Compound	System	Method	Remark	Result
non-crystalline Al2O3 with an areal fluorine density of 7.2 atoms nm⁻²	reaction Ru(dmbd)(CO)3 → Ru(dmbd)(CO)2* + CO (Ru(dmbd)(CO)3 = tricarbonyl(2,3-dimethylbutadiene)ruthenium), 1.11 nm² cell, gas at 10 Pa	transition-state theory on optB88-vdW//r2SCAN+rVV10	r2SCAN+rVV10 missed its lab check on sticking probabilities; one patch of a glass that a learned potential made; the slab has a lower form	Arrhenius Ea of the reaction from the adsorbed state at 250 °C 1.46 eV; common logarithm of the forward reaction rate coefficient (per second, from the adsorbed state) at 250 °C -0.4; log10 of the back-reaction rate constant in s⁻¹ at 250 °C 10.7; base-10 logarithm of the reactive sticking coefficient, 250 °C -7.1
a-SiO2 with an OH site density of 4.1 sites/nm²	reaction O-H* + SiH2I2 → O-SiH2I* + HI at a full inhibitor layer of (dimethylamino)trimethylsilane (bound by SiMe3(NMe2) + H* → SiC3H9* + C2H7N; 2.8 per nm²), 1.45 nm² cell, gas at 10 Pa	transition-state theory on HSE06-D3(BJ)//r2SCAN+rVV10	not checked against measurements; one patch of a glass that a learned potential made; the slab has a lower form; with estimated vibrations	Arrhenius Ea of the reaction from the adsorbed state at 400 °C 1.52 eV; common logarithm of the forward reaction rate coefficient (per second, from the adsorbed state) at 400 °C 0.7; log10 of the back-reaction rate constant in s⁻¹ at 400 °C 0.3; base-10 logarithm of the reactive sticking coefficient, 400 °C -12.8
amine-functionalized monoclinic HfO2(001) bearing 3.8 bridging NH2 and 3.8 bridging OH groups per square nanometer	reaction Ru(tmm)(CO)3 → Ru(tmm)(CO)2* + CO (Ru(tmm)(CO)3 = tricarbonyl(trimethylenemethane)ruthenium), 1.06 nm² cell, gas at 10 Pa	transition-state theory on rev-vdW-DF2//r2SCAN+rVV10	this method missed its lab check on sticking probabilities; a lower path may exist; a lower, reacted state exists; the slab has a lower form	Arrhenius Ea of the reaction from the adsorbed state at 250 °C 1.66 eV; common logarithm of the forward reaction rate coefficient (per second, from the adsorbed state) at 250 °C -2.4; log10 of the back-reaction rate constant in s⁻¹ at 250 °C 9.3; base-10 logarithm of the reactive sticking coefficient, 250 °C -16.2
bare Mo(110) surface	reaction [C3H4F3S]* + MoCl5 → Cl* + [C3H4F3S]MoCl4 at a full inhibitor layer of CF3C2H4SH (bound by CF3C2H4SH → C3H4SF3* + ½ H2; 5.9 per nm²), 1.54 nm² cell, gas at 10 Pa	transition-state theory on optB88-vdW//r2SCAN+rVV10	not checked against measurements; a structure isn't fully relaxed; from a constrained structure, not a true saddle; the top may be a constrained point on the way into the layer; with estimated vibrations	Arrhenius Ea of the reaction from the adsorbed state at 400 °C 5.54 eV; common logarithm of the forward reaction rate coefficient (per second, from the adsorbed state) at 400 °C -29.1; base-10 logarithm of the reactive sticking coefficient, 400 °C -42.8
bare Cu(111)	reaction Ru(chd)(CO)3 → Ru(CO)3* + chd* (Ru(chd)(CO)3 = tricarbonyl(1,3-cyclohexadiene)ruthenium) at a full inhibitor layer of aniline (bound by aniline → C6H6N* + ½ H2; 5.4 per nm²), 1.48 nm² cell, gas at 10 Pa	transition-state theory on rev-vdW-DF2//r2SCAN+rVV10	not checked against measurements; a surface atom is drawn up, over an unknown barrier; from a constrained structure, not a true saddle; with estimated vibrations	Arrhenius Ea of the reaction from the adsorbed state at 250 °C 3.19 eV; common logarithm of the forward reaction rate coefficient (per second, from the adsorbed state) at 250 °C -16.7; base-10 logarithm of the reactive sticking coefficient, 250 °C -32.0
bare W(110)	reaction [C6H5N]H* + Zr(NMe2)4 → [C6H5N]Zr(NMe2)3* + HNMe2 (Zr(NMe2)4 = tetrakis(dimethylamido)zirconium) at a full inhibitor layer of aniline (bound by aniline → C6H6N* + ½ H2; 2.7 per nm²), 1.48 nm² cell, gas at 10 Pa	transition-state theory on optB88-vdW//r2SCAN+rVV10	not checked against measurements; with estimated vibrations	Arrhenius Ea of the reaction from the adsorbed state at 250 °C 0.84 eV; common logarithm of the forward reaction rate coefficient (per second, from the adsorbed state) at 250 °C -0.1; log10 of the back-reaction rate constant in s⁻¹ at 250 °C 3.6; base-10 logarithm of the reactive sticking coefficient, 250 °C -8.9
TiN(111) with θ(O) = 1 at the next N sites and θ(H) = 1/3 on top of the O	reaction O-H* + Ru(C6H6)(chd) → O-Ru(C6H6)(chd·H)* (Ru(C6H6)(chd) = (benzene)(1,3-cyclohexadiene)ruthenium), 0.93 nm² cell, gas at 10 Pa	transition-state theory on optB88-vdW//r2SCAN+rVV10	r2SCAN+rVV10 missed its lab check on sticking probabilities; a lower path may exist; the saddle may be that of another motion	Arrhenius Ea of the reaction from the adsorbed state at 250 °C 1.41 eV; common logarithm of the forward reaction rate coefficient (per second, from the adsorbed state) at 250 °C -0.2; log10 of the back-reaction rate constant in s⁻¹ at 250 °C 3.8; log₁₀ of the forward reaction rate per surface site (s⁻¹) at 250 °C, back reaction ignored -4.7
bare Ru(0001)	reaction CoCp2 → C10H9Co* + H* (by C-H scission; CoCp2 = bis(cyclopentadienyl)cobalt) at a full inhibitor layer of (dimethylamino)trimethylsilane (bound by SiMe3(NMe2) → SiC5H14N* + ½ H2; 1.9 per nm²), 1.57 nm² cell, gas at 10 Pa	transition-state theory on rev-vdW-DF2//r2SCAN+rVV10	not checked against measurements; an unconfirmed saddle; its electronic state is in doubt; the inhibitors move aside, over an unknown barrier; with estimated vibrations	Arrhenius Ea of the reaction from the adsorbed state at 250 °C 0.47 eV; common logarithm of the forward reaction rate coefficient (per second, from the adsorbed state) at 250 °C 7.2; log10 of the back-reaction rate constant in s⁻¹ at 250 °C 6.0; base-10 logarithm of the reactive sticking coefficient, 250 °C -4.9
β-Si3N4(0001) with 6.0 OH and 6.0 NH per nm², carrying the product of O-H* + Mo(MeCp)(CO)2(NO) → O-Mo(CO)2(NO)* + MeCpH	reaction Mo(CO)2(NO)* + H2 → Mo(CO)(NO)(H2)* + CO, 1.50 nm² cell, gas at 10 Pa	transition-state theory on ωB97M-V//r2SCAN+rVV10	not checked against measurements; a higher saddle may lie on the way; the precursor's own reaction is doubtful; the saddle may be that of another motion; the slab has a lower form	Arrhenius Ea of the reaction from the adsorbed state at 250 °C 0.99 eV; common logarithm of the forward reaction rate coefficient (per second, from the adsorbed state) at 250 °C 4.6; log10 of the back-reaction rate constant in s⁻¹ at 250 °C 12.3; base-10 logarithm of the reactive sticking coefficient, 250 °C -8.6